Calculations on the Te vacancy in Cu2HgSiTe2S2 (C2, #5) with HSE06 yield a (−1/0) charge transition level above the VBM of 0.83 eV and a (−1/0) charge transition level below the CBM of 0.18 eV.
With DD-RSH-CAM, we obtain for Al on the Ge site in α-GeTe (R3m, #160) a (0/+1) charge transition level above the VBM of 0.13 eV, a (0/+1) charge transition level below the CBM of 0.43 eV, a (−1/0) charge transition level above the VBM of 0.25 eV and a (−1/0) charge transition level below the CBM of 0.32 eV.
Calculations on W on Nb's site in CuNb3O8 (P21/c) (site 4e at 0.25 0.75 0.42) with r²SCAN with HSE06 band edges (remark: further charges may be stable) yield a (0/+1) charge transition level above the VBM of 1.43 eV and a (0/+1) charge transition level below the CBM of 0.35 eV.
With HSE06, we obtain for a Te substitutional in diamond-cubic Ge (Fd-3m, #227) (remark: further charges may be stable) a (+1/+2) charge transition level above the VBM of 0.51 eV and a (+1/+2) charge transition level below the CBM of 0.25 eV. Measurements on Ge (Fd-3m) find a defect level below the conduction band of 0.1 eV (for Te, double donor, first level) and a defect level below the conduction band of 0.3 eV (for Te, double donor, second ionization).
With r²SCAN with HSE06 band edges, we obtain for a Nb antisite on the Sc site in ScNbO4 (Pnc2, #30) a (−2/−1) charge transition level above the VBM of 4.53 eV and a (−2/−1) charge transition level below the CBM of 0.39 eV.
With r²SCAN with HSE06 band edges, we obtain for N on the O site in γ-Mg2SiO4 a (0/+1) charge transition level above the VBM of 2.00 eV and a (0/+1) charge transition level below the CBM of 4.99 eV.
Calculations on Al on Si's site next to C on O's site in α-quartz SiO2 (P3221) with HSE06 (remark: Al_Si–C_O(0) is lower with its parts further apart; Al_Si–C_O(-1) is lower with its parts further apart) yield a (−1/0) charge transition level above the VBM of 3.68 eV and a (−1/0) charge transition level below the CBM of 4.13 eV.
Calculations on interstitial W in diamond cubic Si with DD-RSH-CAM yield a (0/+1) charge transition level above the VBM of 0.40 eV and a (0/+1) charge transition level below the CBM of 0.69 eV. When Si (Fd-3m) is measured, the defect level above the valence band is 0.4 eV (for W, donor, probably interstitial) and the defect level above the valence band is 0.4 eV (for W, donor, interstitial W, DLTS).
With r²SCAN with HSE06 band edges, we obtain for Ru on the Zr site in ZrO2 (Pca2_1, #29) a (+1/+2) charge transition level above the VBM of 1.01 eV, a (+1/+2) charge transition level below the CBM of 4.49 eV, a (0/+1) charge transition level above the VBM of 2.23 eV, a (0/+1) charge transition level below the CBM of 3.27 eV, a (−1/0) charge transition level above the VBM of 2.90 eV and a (−1/0) charge transition level below the CBM of 2.59 eV.
Calculations on Ge vacancy in LaInGeS4 (P21) with HSE06 yield a (+2/+4) charge transition level above the VBM of 0.26 eV, a (+2/+4) charge transition level below the CBM of 1.91 eV and a (−2/−1) charge transition level above the VBM of 0.50 eV.
With HSE06, we obtain for Ta on In's site in zinc-blende InP (F-43m) a (+1/+2) charge transition level above the VBM of 0.48 eV, a (+1/+2) charge transition level below the CBM of 0.93 eV, a (0/+1) charge transition level above the VBM of 0.91 eV and a (0/+1) charge transition level below the CBM of 0.51 eV.
With r²SCAN with HSE06 band edges, we obtain for the O vacancy in Ba2Si3O8 (P2_1/c, #14) (Wyckoff position 4e at (0.23, 0.23, 0.48)) (remark: further charges may be stable) a (0/+1) charge transition level above the VBM of 3.08 eV and a (0/+1) charge transition level below the CBM of 3.22 eV.
Calculations on the B vacancy in Ag2AlBS4 (I-4, #82) with HSE06 (remark: further charges may be stable) yield a (−1/+1) charge transition level above the VBM of 0.99 eV, a (−1/+1) charge transition level below the CBM of 2.24 eV, a (−3/−1) charge transition level above the VBM of 1.62 eV and a (−3/−1) charge transition level below the CBM of 1.61 eV.
With r²SCAN with HSE06 band edges, we obtain for Co on In's site in wolframite-type InVO4 (P2/c) (remark: further charges may be stable) a (+2/+3) charge transition level above the VBM of 0.80 eV.
Calculations on a Zn self-interstitial in Zn4BeS5 (I-4m2, #119) with r²SCAN with HSE06 band edges (remark: further charges may be stable) yield a (0/+2) charge transition level above the VBM of 2.76 eV and a (0/+2) charge transition level below the CBM of 0.99 eV.
With DD-RSH-CAM, we obtain for Ti on Nb's site in B-Nb2O5 (C2/c) a (+2/+3) charge transition level above the VBM of 1.40 eV.